Calculated properties

compound & system & method & Co(3d) character of the attached electron's orbital at the anion's equilibrium geometry [%] & Br(4p) character of the attached electron's orbital at the anion's equilibrium geometry [%] & rms radius of the anion orbital holding the extra electron after geometry relaxation [angstrom] \\
\hline
gaseous CoBr3 & name: cobalt tribromide & ωB97M-V//ωB97X-D3(BJ) & 87 & 13 & 1.2 \\